DFT results

| Formula | Space group | System | Method | Remark | Result |
|---|---|---|---|---|---|
| MnSeF | P3m1 | sheet, 4 layers | HSE06 | - | calculated electronic band gap 0.0 eV |
| AuInBi(10-10) | P6_3mc | 7.8 Å slab | HSE06 | doubtful: it includes the strain energy of another functional's geometry | surface energy per unit area 0.4 J m-2 |
| ScAu2Al | Fm-3m | Cd substituting for Al, 1 in 8 | r2SCAN+rVV10 | - | substitution energy 0.3 eV |
| Ti2Ru5Al3 | P-1 | - | HSE06 | - | D(E) averaged from about 0.4 eV below to about 0.4 eV above EF 0.376 states/eV per atom |